Simulation summary

Task: estimate the HSE06 (partly with r²SCAN force constants) + T-matrix and Boltzmann transport result for La_Si in zinc-blende SiC (zero net charge, N↑ − N↓ = 1) (remark: the same calculation in r2SCAN missed its lab check; leaves out scattering by the defect's spin or reorientation; may not be converged in the phonon mesh; from a small supercell, whose images affect the defect strongly).
Answer: critical defect concentration for a 10% drop in κL at 300 K 1.8e+18 cm^-3 and critical defect concentration for a 50% drop in κL at 300 K 3e+19 cm^-3